r2SCAN+rVV10 predicts that Ga19Ge14Te67 glass (remark: a learned potential made the glass) has a mean Born effective charge of gallium of 2.33 e, a mean Born effective charge of germanium of 2.11 e and a mean Born effective charge of tellurium of -1.12 e.
r2SCAN+rVV10 gives Ge44Te32Se24 glass (remark: a learned potential made the glass) a mean Born effective charge of germanium of 2.33 e, a mean Born effective charge of selenium of -2.07 e and a mean Born effective charge of tellurium of -1.68 e.
r2SCAN+rVV10 gives (Ta2O5)0.55(TiO2)0.45 glass (remark: a learned potential made the glass) a mean Born effective charge of oxygen of -2.54 e, a mean Born effective charge of tantalum of 6.33 e and a mean Born effective charge of titanium of 5.16 e.
r2SCAN+rVV10 gives amorphous La59Hf41 oxynitride with 28% N (remark: a learned potential made the glass) a mean Born effective charge of hafnium of 4.39 e, a mean Born effective charge of lanthanum of 4.14 e, a mean Born effective charge of nitrogen of -3.22 e and a mean Born effective charge of oxygen of -2.69 e.
r2SCAN+rVV10 gives Si16Sb12Te49S23 glass (remark: a learned potential made the glass) a mean Born effective charge of sulfur of -1.75 e, a mean Born effective charge of antimony of 2.59 e, a mean Born effective charge of silicon of 2.54 e and a mean Born effective charge of tellurium of -0.64 e.
r2SCAN+rVV10 predicts that amorphous Ti45Nb40Sc10Zr5 oxide (remark: a learned potential made the glass) has a mean Born effective charge of niobium of 6.14 e, a mean Born effective charge of oxygen of -2.56 e, a mean Born effective charge of scandium of 4.30 e, a mean Born effective charge of titanium of 5.16 e and a mean Born effective charge of zirconium of 5.70 e.
r2SCAN+rVV10 gives (TiO2)0.39(HfO2)0.37(ZrO2)0.24 glass (remark: a learned potential made the glass) a mean Born effective charge of hafnium of 5.18 e, a mean Born effective charge of oxygen of -2.55 e, a mean Born effective charge of titanium of 4.84 e and a mean Born effective charge of zirconium of 5.35 e.
r2SCAN+rVV10 predicts that 95HfO₂-5GeO₂ glass (mol%) (remark: a learned potential made the glass) has a mean Born effective charge of germanium of 3.77 e, a mean Born effective charge of hafnium of 4.99 e and a mean Born effective charge of oxygen of -2.46 e.
r2SCAN+rVV10 gives Al0.5Si0.24Zr0.14Hf0.12O1.524N0.151 glass (remark: a learned potential made the glass) a mean Born effective charge of aluminum of 2.85 e, a mean Born effective charge of hafnium of 4.48 e, a mean Born effective charge of nitrogen of -2.37 e, a mean Born effective charge of oxygen of -1.98 e, a mean Born effective charge of silicon of 3.30 e and a mean Born effective charge of zirconium of 4.51 e.
r2SCAN+rVV10 predicts that (La2O3)0.427(Nb2O5)0.162(SiO2)0.291(Bi2O3)0.12 glass (remark: a learned potential made the glass) has a mean Born effective charge of bismuth of 3.73 e, a mean Born effective charge of lanthanum of 4.23 e, a mean Born effective charge of niobium of 5.27 e, a mean Born effective charge of oxygen of -2.36 e and a mean Born effective charge of silicon of 3.27 e.
r2SCAN+rVV10 gives (SnO2)0.56(ZnO)0.44 glass (remark: a learned potential made the glass) a mean Born effective charge of oxygen of -2.08 e, a mean Born effective charge of tin of 4.04 e and a mean Born effective charge of zinc of 2.22 e.
r2SCAN+rVV10 gives (Al2O3)0.472(ZnO)0.425(P2O5)0.102 glass (remark: a learned potential made the glass) a mean Born effective charge of aluminum of 2.73 e, a mean Born effective charge of oxygen of -1.78 e, a mean Born effective charge of phosphorus of 3.52 e and a mean Born effective charge of zinc of 2.06 e.
r2SCAN+rVV10 predicts that (SiO2)0.92(GeO2)0.08 glass (remark: a learned potential made the glass; the cells have voids) has a mean Born effective charge of germanium of 3.21 e, a mean Born effective charge of oxygen of -1.61 e and a mean Born effective charge of silicon of 3.21 e.
r2SCAN+rVV10 gives (ZnO)0.693(In2O3)0.222(Al2O3)0.085 glass (remark: a learned potential made the glass) a mean Born effective charge of aluminum of 2.70 e, a mean Born effective charge of indium of 3.18 e, a mean Born effective charge of oxygen of -2.06 e and a mean Born effective charge of zinc of 2.09 e.
r2SCAN+rVV10 predicts that Ge16Sb16Se68 glass (remark: a learned potential made the glass) has a mean Born effective charge of germanium of 2.47 e, a mean Born effective charge of antimony of 2.73 e and a mean Born effective charge of selenium of -1.22 e.
r2SCAN+rVV10 predicts that amorphous Si55Mg45 oxide (remark: a learned potential made the glass) has a mean Born effective charge of magnesium of 2.02 e, a mean Born effective charge of oxygen of -1.68 e and a mean Born effective charge of silicon of 3.08 e.
r2SCAN+rVV10 predicts that (Ta2O5)0.351(ZnO)0.257(TiO2)0.23(GeO2)0.162 glass (remark: a learned potential made the glass) has a mean Born effective charge of germanium of 4.00 e, a mean Born effective charge of oxygen of -2.39 e, a mean Born effective charge of tantalum of 6.17 e, a mean Born effective charge of titanium of 4.81 e and a mean Born effective charge of zinc of 2.37 e.
r2SCAN+rVV10 predicts that (Ta2O5)0.575(TiO2)0.268(SiO2)0.157 glass (remark: a learned potential made the glass) has a mean Born effective charge of oxygen of -2.46 e, a mean Born effective charge of silicon of 4.10 e, a mean Born effective charge of tantalum of 6.26 e and a mean Born effective charge of titanium of 4.89 e.
r2SCAN+rVV10 predicts that (SnO2)0.71(Ga2O3)0.183(WO3)0.107 glass (remark: a learned potential made the glass) has a mean Born effective charge of gallium of 3.17 e, a mean Born effective charge of oxygen of -2.07 e, a mean Born effective charge of tin of 4.15 e and a mean Born effective charge of tungsten of 5.72 e.
r2SCAN+rVV10 gives amorphous Hf74Al19Si7 oxide (remark: a learned potential made the glass) a mean Born effective charge of aluminum of 3.04 e, a mean Born effective charge of hafnium of 4.92 e, a mean Born effective charge of oxygen of -2.34 e and a mean Born effective charge of silicon of 3.56 e.
r2SCAN+rVV10 predicts that As19Sb42Se39 glass (remark: a learned potential made the glass) has a mean Born effective charge of arsenic of -0.30 e, a mean Born effective charge of antimony of 2.32 e and a mean Born effective charge of selenium of -2.38 e.
r2SCAN+rVV10 predicts that (SnO2)0.74(HfO2)0.26 glass (remark: a learned potential made the glass) has a mean Born effective charge of hafnium of 4.96 e, a mean Born effective charge of oxygen of -2.19 e and a mean Born effective charge of tin of 4.17 e.
r2SCAN+rVV10 gives amorphous Hf44Zr35Y21 oxynitride with 8% N (remark: a learned potential made the glass) a mean Born effective charge of hafnium of 4.95 e, a mean Born effective charge of nitrogen of -3.14 e, a mean Born effective charge of oxygen of -2.55 e, a mean Born effective charge of yttrium of 3.98 e and a mean Born effective charge of zirconium of 4.93 e.
r2SCAN+rVV10 predicts that (SnO2)0.614(Al2O3)0.136(ZnO)0.25 glass (remark: a learned potential made the glass) has a mean Born effective charge of aluminum of 2.93 e, a mean Born effective charge of oxygen of -2.01 e, a mean Born effective charge of tin of 4.00 e and a mean Born effective charge of zinc of 2.18 e.
r2SCAN+rVV10 gives (SiO2)0.596(CaO)0.34(Y2O3)0.064 glass (remark: a learned potential made the glass) a mean Born effective charge of calcium of 2.38 e, a mean Born effective charge of oxygen of -1.82 e, a mean Born effective charge of silicon of 3.11 e and a mean Born effective charge of yttrium of 3.59 e.
r2SCAN+rVV10 predicts that Al0.7Si0.3O0.967N0.455 glass (remark: a learned potential made the glass) has a mean Born effective charge of aluminum of 2.77 e, a mean Born effective charge of nitrogen of -2.23 e, a mean Born effective charge of oxygen of -1.94 e and a mean Born effective charge of silicon of 3.16 e.
r2SCAN+rVV10 predicts that (SiO2)0.639(TiO2)0.314(Nb2O5)0.047 glass (remark: a learned potential made the glass) has a mean Born effective charge of niobium of 5.06 e, a mean Born effective charge of oxygen of -1.92 e, a mean Born effective charge of silicon of 3.61 e and a mean Born effective charge of titanium of 4.24 e.
r2SCAN+rVV10 gives amorphous Al73La16Ti11 oxide (remark: a learned potential made the glass) a mean Born effective charge of aluminum of 2.84 e, a mean Born effective charge of lanthanum of 4.01 e, a mean Born effective charge of oxygen of -2.05 e and a mean Born effective charge of titanium of 4.29 e.
r2SCAN+rVV10 predicts that Y0.55Hf0.45O1.109N0.41 glass (remark: a learned potential made the glass) has a mean Born effective charge of hafnium of 4.47 e, a mean Born effective charge of nitrogen of -3.07 e, a mean Born effective charge of oxygen of -2.57 e and a mean Born effective charge of yttrium of 3.82 e.
r2SCAN+rVV10 predicts that Hf0.74Al0.18La0.08O1.247N0.416 glass (remark: a learned potential made the glass) has a mean Born effective charge of aluminum of 2.94 e, a mean Born effective charge of hafnium of 4.75 e, a mean Born effective charge of lanthanum of 4.36 e, a mean Born effective charge of nitrogen of -3.06 e and a mean Born effective charge of oxygen of -2.50 e.
r2SCAN+rVV10 predicts that Ge15Sb34Se51 glass (remark: a learned potential made the glass) has a mean Born effective charge of germanium of 2.32 e, a mean Born effective charge of antimony of 2.05 e and a mean Born effective charge of selenium of -2.05 e.
r2SCAN+rVV10 gives amorphous Si51Ca22B14Al13 oxide (remark: a learned potential made the glass) a mean Born effective charge of aluminum of 2.66 e, a mean Born effective charge of boron of 2.14 e, a mean Born effective charge of calcium of 2.33 e, a mean Born effective charge of oxygen of -1.67 e and a mean Born effective charge of silicon of 3.14 e.